Computed values

r²SCAN+rVV10 predicts that an isolated slab with 8 metal-atom layers built from bulk ferroelectric Pca21 Hf0.5Zr0.5O2 in the (100) orientation (alternating hafnium and zirconium planes, polar c axis, lattice relaxed in the film plane, areas taken as cut, both faces bare and named by the polarization as cut) (remark: not checked against measurements; the film left that phase as it relaxed, and what it became depends on the search) has a layer-resolved ECoN, cation layer 1 from the positive (P+) polar surface of 5.1, a layer-resolved ECoN, cation layer 2 from the positive (P+) polar surface of 6.3, a layer-resolved ECoN, cation layer 3 from the positive (P+) polar surface of 6.6, a layer-resolved ECoN, cation layer 4 from the positive (P+) polar surface of 6.7, a layer-resolved ECoN, cation layer 5 from the positive (P+) polar surface of 6.7 and a layer-resolved ECoN, cation layer 6 from the positive (P+) polar surface of 6.6.

r²SCAN+rVV10 predicts that an isolated slab with 6 metal-atom layers built from bulk ferroelectric Pca21 HfO2 in the (001) orientation (polar axis [001], 2 HF added to each side of the 26 Å² surface cell, positive and negative refer to the as-cut polarization) (remark: not checked against measurements; the film left that phase as it relaxed, and what it became depends on the search) has a layer-resolved ECoN, cation layer 1 from the positive (P+) polar surface of 6.9, a layer-resolved ECoN, cation layer 2 from the positive (P+) polar surface of 6.8, a layer-resolved ECoN, cation layer 3 from the positive (P+) polar surface of 6.7, a layer-resolved ECoN, cation layer 4 from the positive (P+) polar surface of 6.7, a layer-resolved ECoN, cation layer 5 from the positive (P+) polar surface of 6.8 and a layer-resolved ECoN, cation layer 6 from the positive (P+) polar surface of 6.8.